{"compound": "amorphous InGaZnO4 of low density (4.75 g/cm³)", "system": "O atom (neighbours Zn at 2.06 Å (which has 4 O), In at 2.07 Å (4 O), In at 2.09 Å (5 O)), defect-free, quenched sample 4, 1 eV broadening, energy scale calibrated to ZnO's measured peak", "method": "LAK with a full core hole on r²SCAN geometries", "remark": "such values missed their lab check; a learned potential made the glass", "E_onset (O K-edge, σ = 0.25 Mb) [eV]": 530.28, "E_centroid (O K-edge XAS, 528–548 eV) [eV]": 538.28, "O K-edge XAS peak position (1st of 3 peaks) [eV]": 532.4, "position of the 2nd of 3 oxygen K-edge absorption peaks [eV]": 541.4, "energy of the 3rd of 3 peaks in the O K-edge XAS spectrum [eV]": 544.0}